First-principles data

hexagonal ZrNi3(0001)/fluorite ThO2(111) stack by r²SCAN+rVV10 with HSE06 band edges (remark: this method failed a lab check: a barrier's change between two metals on one substrate) => electron injection barrier 2.19 eV, hole injection barrier 3.84 eV